First-principles data

Within r²SCAN, HfZr2Ru4Ge2Si2 [Immm] is found to have an electronic density of states near the Fermi level (within about 0.4 eV) of 0.573 states/eV per atom.